{"compound": "wurtzite magnesia", "space_group": "P63mc", "system": "neutral interstitial H, supercell size: 36 atoms, chemical potential limit: Mg-rich", "method": "PET-OMat-S (machine-learned potential)", "formation energy [eV]": 2.0}
{"compound": "ordered Ge0.5Si2.5N4", "space_group": "Pm", "system": "neutral Si vacancy defect (site 3 of 5), vs. pure elements, 28 atoms/cell", "method": "PET-OMat-S (machine-learned potential)", "formation energy [eV]": 11.2}
{"compound": "ordered Ga0.5Al0.5P", "space_group": "R3m", "system": "neutral P vacancy defect (next to 3 Al and 1 Ga), vs. pure elements, 28 atoms/cell", "method": "DFT-PBE", "formation energy [eV]": 4.1}
{"compound": "ordered Zr0.5Ti0.5Si", "space_group": "Pmn21", "system": "neutral Zr-on-Ti antisite defect, vs. pure elements, 32 atoms/cell", "method": "DFT-r2SCAN", "remark": "doubtful: it includes the strain energy of another functional's geometry", "formation energy [eV]": -0.1}
{"compound": "Bi2InSbTe6", "system": "neutral Te vacancy defect (next to 3 Bi, 1 In and 2 Sb) in a sheet, vs. pure elements, 20 atoms/cell", "method": "PBE+D3", "remark": "doubtful: it includes the strain energy of another functional's geometry", "formation energy [eV]": 1.7}
{"compound": "SnGeSiN4", "space_group": "Cm", "system": "neutral Ge vacancy defect (6-fold site), vs. pure elements, 28 atoms/cell", "method": "DFT-PBE", "remark": "doubtful", "formation energy [eV]": 5.8}
{"compound": "ordered MoSe0.5Te1.5", "space_group": "P3m1", "system": "neutral Se vacancy defect, vs. pure elements, 24 atoms/cell", "method": "SevenNet-0 (machine-learned potential)", "remark": "doubtful: it includes the strain energy of another functional's geometry", "formation energy [eV]": 2.8}
{"compound": "ordered Cd0.5Zn0.5O", "space_group": "P3m1", "system": "neutral Cd-on-Zn antisite defect (site 2 of 2), vs. pure elements, 32 atoms/cell", "method": "DFT-PBEsol", "formation energy [eV]": 0.9}
{"compound": "SrSc2ZrO6", "space_group": "Pmc21", "system": "neutral Sc interstitial, 40-atom cell, from the pure elements", "method": "r2SCAN+rVV10", "remark": "doubtful: it includes the strain energy of another functional's geometry", "formation energy [eV]": 5.9}
{"compound": "Si2GeO6", "space_group": "C2", "system": "neutral O vacancy (site 2 of 3), 36-atom cell, from the pure elements", "method": "DFT-r2SCAN", "remark": "doubtful: it includes the strain energy of another functional's geometry", "formation energy [eV]": 5.9}
{"compound": "HfZrS2Te2", "space_group": "P3m1", "system": "neutral Hf-on-Zr antisite, 24-atom cell, from the pure elements", "method": "r2SCAN+D3(BJ)", "formation energy [eV]": 0.1}
{"compound": "CdZn3S2Se2", "space_group": "P3m1", "system": "neutral Se vacancy defect (next to 3 Cd and 1 Zn), vs. pure elements, 32 atoms/cell", "method": "PBE+D3", "formation energy [eV]": 1.7}
{"compound": "WMo2CrN4", "space_group": "P3m1", "system": "neutral Cr vacancy, 32-atom cell, from the pure elements", "method": "DFT-PBEsol", "remark": "doubtful: it includes the strain energy of another functional's geometry", "formation energy [eV]": 1.7}
{"compound": "ordered Sn0.5Ge0.5O2", "space_group": "Cmmm", "system": "neutral interstitial Li, vs. pure elements, 24 atoms/cell", "method": "DFT (LDA)", "remark": "doubtful: it includes the strain energy of another functional's geometry", "formation energy [eV]": -1.2}
{"compound": "CoTe2", "space_group": "Pnnm", "system": "neutral H interstitial, 24-atom cell, Te-rich", "method": "DFT-r2SCAN", "formation energy [eV]": 1.1}
{"compound": "B12P6As3BiSb2", "space_group": "Pm", "system": "neutral As-on-B antisite defect (site 9 of 9), vs. pure elements, 24 atoms/cell", "method": "DFT-PBEsol", "remark": "doubtful: the cell, or its vacuum, may be too small for this result", "formation energy [eV]": 2.9}